Simulation summary

We ran r2SCAN on the 193Ir Mössbauer spectrum of Ca2RhIr2 (space group Immm) and found that its iridium isomer shift referenced to metallic iridium is 2.37 mm/s.

We ran r2SCAN on the Mössbauer signal from 193Ir nuclei in Sc₃IrZn₈ (space group R3m) and found that its iridium isomer shift referenced to metallic iridium is -1.00 mm/s.

We ran r2SCAN on the Mössbauer signal from 193Ir nuclei in Sr₈IrGa₂ (space group C2/m) and found that its iridium isomer shift referenced to metallic iridium is 1.69 mm/s.

We ran r2SCAN on the Mössbauer signal from 193Ir nuclei in Ca₂IrZn (space group Amm2) and found that its iridium isomer shift referenced to metallic iridium is 1.62 mm/s.

When the Mössbauer signal from 193Ir nuclei in SrTiNbIr₂ (space group I4̄m2) is calculated with r2SCAN, the iridium isomer shift referenced to metallic iridium is 2.86 mm/s.

We ran r2SCAN on the Mössbauer signal from 193Ir nuclei in SrMnIrAs₂ (space group I4̄m2) and found that its iridium isomer shift referenced to metallic iridium is -0.61 mm/s.

We ran r2SCAN on the Mössbauer signal from 193Ir nuclei in IrIn₆Ge₂ (space group P6̄2m) and found that its iridium isomer shift referenced to metallic iridium is -0.31 mm/s.

We ran r2SCAN on the Mössbauer signal from 193Ir nuclei in HfZrCoIr (space group F4̄3m) and found that its iridium isomer shift referenced to metallic iridium is 1.99 mm/s and its Ir quadrupole splitting is 0.00 mm/s.

We ran r2SCAN on the Mössbauer signal from 193Ir nuclei in LaFeIrO₆ (space group P312) and found that its iridium isomer shift referenced to metallic iridium is 0.78 mm/s.

When the 193Ir Mössbauer spectrum of Sr3Ir2Sn2 (space group Pbcm) is calculated with r2SCAN, the iridium isomer shift referenced to metallic iridium is 0.30 mm/s.

We ran r2SCAN on the Mössbauer signal from 193Ir nuclei in Y₂Ir₂ZnAl (space group Ibam) and found that its iridium isomer shift referenced to metallic iridium is 1.89 mm/s.

When the 193Ir Mössbauer spectrum of Mn2Ir (space group Pnma) is calculated with r2SCAN, the iridium isomer shift referenced to metallic iridium is 0.83 mm/s.

We ran r2SCAN on the 193Ir Mössbauer spectrum of Sr2IrAu3Ge4 (space group P-4m2) and found that its iridium isomer shift referenced to metallic iridium is -0.38 mm/s.

When the Mössbauer signal from 193Ir nuclei in CaNiIrSi₂ (space group I4̄m2) is calculated with r2SCAN, the iridium isomer shift referenced to metallic iridium is 0.53 mm/s.

We ran r2SCAN on the Mössbauer signal from 193Ir nuclei in BaSr₂LaIr (space group P4/mmm) and found that its iridium isomer shift referenced to metallic iridium is 3.02 mm/s.

When the 193Ir Mössbauer spectrum of IrZnB (space group P21/m) is calculated with r2SCAN, the iridium isomer shift referenced to metallic iridium is -0.23 mm/s.

When the Mössbauer signal from 193Ir nuclei in NbV₂Ir (space group P4₂/mmc) is calculated with r2SCAN, the iridium isomer shift referenced to metallic iridium is 2.09 mm/s.

We ran r2SCAN on the Mössbauer signal from 193Ir nuclei in CaIrCu (space group Imma) and found that its iridium isomer shift referenced to metallic iridium is 1.23 mm/s.

We ran r2SCAN on the Mössbauer signal from 193Ir nuclei in Y₃RhIr₂ (space group Cmmm) and found that its iridium isomer shift referenced to metallic iridium is 1.46 mm/s.

When the Mössbauer signal from 193Ir nuclei in FeNiIr₄Ga₂ (space group P4/mmm) is calculated with r2SCAN, the iridium isomer shift referenced to metallic iridium is -0.86 mm/s.

When the Mössbauer signal from 193Ir nuclei in Ti₃Ni₂IrAl₃ (space group P6̄2m) is calculated with r2SCAN, the iridium isomer shift referenced to metallic iridium is 0.59 mm/s.

When the Mössbauer signal from 193Ir nuclei in Ti₂Fe₃Ir (space group P6₃/mmc) is calculated with r2SCAN, the iridium isomer shift referenced to metallic iridium is 1.93 mm/s.

We ran r2SCAN+rVV10 on the Mössbauer signal from 193Ir nuclei in IrTe₂Cl (space group R3m) and found that its iridium isomer shift referenced to metallic iridium is -0.34 mm/s.

When the Mössbauer signal from 193Ir nuclei in CoIrSe₆ (space group P1̄) is calculated with r2SCAN, the iridium isomer shift referenced to metallic iridium is -0.74 mm/s.

When the Mössbauer signal from 193Ir nuclei in Ba₂Ir₂In (space group Immm) is calculated with r2SCAN, the iridium isomer shift referenced to metallic iridium is 1.40 mm/s.

We ran r2SCAN on the Mössbauer signal from 193Ir nuclei in La₂Mg₄NiIr (space group Amm2) and found that its iridium isomer shift referenced to metallic iridium is 1.83 mm/s.

When the Mössbauer signal from 193Ir nuclei in DyIrGe (space group Pnma) is calculated with r2SCAN, the iridium isomer shift referenced to metallic iridium is 0.01 mm/s.

When the Mössbauer signal from 193Ir nuclei in Sc₃IrIn₂ (space group Cmmm) is calculated with r2SCAN, the iridium isomer shift referenced to metallic iridium is 1.45 mm/s.

When the Mössbauer signal from 193Ir nuclei in antifluorite K₂IrBr₆ is calculated with r2SCAN+rVV10, the iridium isomer shift referenced to metallic iridium is -1.20 mm/s and the Ir quadrupole splitting is 0.00 mm/s.

We ran r2SCAN on the Mössbauer signal from 193Ir nuclei in IrSi₆₄ (space group R3̄m) and found that its iridium isomer shift referenced to metallic iridium is 0.01 mm/s.

When the Mössbauer signal from 193Ir nuclei in Ba₂IrIn₆ (space group P3̄m1) is calculated with r2SCAN, the iridium isomer shift referenced to metallic iridium is -0.35 mm/s.

When the 193Ir Mössbauer spectrum of HfTiFeIr (space group F-43m) is calculated with r2SCAN, the iridium isomer shift referenced to metallic iridium is 2.21 mm/s and the Ir quadrupole splitting is 0.00 mm/s.